First-principles data

At the PBE level, WMoN2 (space group P63/mmc) (+0.75% biaxial strain in the (0001) plane) shows a strain normal to the (0001) plane of -0.441 %.